With ωB97M-V//PBE0-D3(BJ), we obtain for the gas-phase reaction AgCl(PH3) → AgCl + PH3 (remark: not checked against measurements) a bond dissociation enthalpy (BDE) at 298 K of 120.8 kJ mol⁻¹, a Gibbs free energy change of the reaction at 298 K and 1 bar of 79 kJ mol⁻¹, a Gibbs free energy change of the reaction at 500 K and 1 bar of 50 kJ mol⁻¹ and a Gibbs free energy change of the reaction at 700 K and 1 bar of 21 kJ mol⁻¹.
With PBE0-D3(BJ), we obtain for the gas-phase reaction Sc(thd)3 → Sc(thd)2 + thd (thd: 2,2,6,6-tetramethyl-3,5-heptanedionato) (remark: not checked against measurements; the functionals disagree widely) a bond dissociation enthalpy (BDE) at 298 K of 467.0 kJ mol⁻¹ and a ΔrS(298 K, 1 bar) of 227 J/(mol K).
With ωB97M-V//PBE0-D3(BJ), we obtain for the gas-phase reaction Fe(CO)4(CNMe) → Fe(CO)3(CNMe) + CO (CNMe: methyl isocyanide) (remark: this method missed its lab check; unsure, as CCSD(T) disagrees; a ground state's spin is unsure) a bond dissociation enthalpy (BDE) at 298 K of 131.3 kJ mol⁻¹, a Gibbs free energy change of the reaction at 298 K and 1 bar of 71 kJ mol⁻¹, a Gibbs free energy change of the reaction at 500 K and 1 bar of 30 kJ mol⁻¹ and a Gibbs free energy change of the reaction at 700 K and 1 bar of -10 kJ mol⁻¹.
With ωB97M-V//PBE0-D3(BJ), we obtain for the gas-phase reaction Al(NMe2)2(OH) → Al(NMe2)(OH) + NMe2 (remark: not checked against measurements) a bond dissociation enthalpy (BDE) at 298 K of 386.5 kJ mol⁻¹, a Gibbs free energy change of the reaction at 298 K and 1 bar of 331 kJ mol⁻¹, a Gibbs free energy change of the reaction at 500 K and 1 bar of 292 kJ mol⁻¹ and a Gibbs free energy change of the reaction at 700 K and 1 bar of 254 kJ mol⁻¹.
With PBE0-D3(BJ), we obtain for the gas-phase reaction HfEt2 → HfEt + Et (remark: not checked against measurements) a bond dissociation enthalpy (BDE) at 298 K of 274.5 kJ mol⁻¹ and a ΔrS(298 K, 1 bar) of 172 J/(mol K).
With PBE0-D3(BJ), we obtain for the gas-phase reaction Y(NEtMe)3 → Y(NEtMe)2 + NEtMe (remark: not checked against measurements) a bond dissociation enthalpy (BDE) at 298 K of 332.2 kJ mol⁻¹ and a ΔrS(298 K, 1 bar) of 210 J/(mol K).
Calculations on the gas-phase reaction MoCl3(NMe2)2 → MoCl2(NMe2)2 + Cl with CCSD(T)//PBE0-D3(BJ) (remark: a ground state's spin is unsure) yield a bond dissociation enthalpy (BDE) at 298 K of 275.7 kJ mol⁻¹.
Calculations on the gas-phase reaction W(C6H6)(CO)3 → W(CO)3 + C6H6 with CCSD(T)//PBE0-D3(BJ) (remark: not checked against measurements) yield a bond dissociation enthalpy (BDE) at 298 K of 330.5 kJ mol⁻¹.
With ωB97M-V//PBE0-D3(BJ), we obtain for the gas-phase reaction ZrCl4(py) → ZrCl4 + pyridine (py: pyridine) (remark: not checked against measurements) a bond dissociation enthalpy (BDE) at 298 K of 95.2 kJ mol⁻¹, a Gibbs free energy change of the reaction at 298 K and 1 bar of 50 kJ mol⁻¹, a Gibbs free energy change of the reaction at 500 K and 1 bar of 17 kJ mol⁻¹ and a Gibbs free energy change of the reaction at 700 K and 1 bar of -15 kJ mol⁻¹.
With r²SCAN-D4//PBE0-D3(BJ), we obtain for the gas-phase reaction BH2(OEt) → BH(OEt) + H (remark: not checked against measurements) a bond dissociation enthalpy (BDE) at 298 K of 414.3 kJ mol⁻¹.
Calculations on the gas-phase reaction Ge(OAc)2 → Ge(OAc) + OAc with ωB97M(2)//PBE0-D3(BJ) (remark: not checked against measurements) yield a bond dissociation enthalpy (BDE) at 298 K of 412.1 kJ mol⁻¹.
With r²SCAN-D4//PBE0-D3(BJ), we obtain for the gas-phase reaction RuH2(CO)4 → RuH(CO)4 + H (remark: not checked against measurements) a bond dissociation enthalpy (BDE) at 298 K of 293.5 kJ mol⁻¹.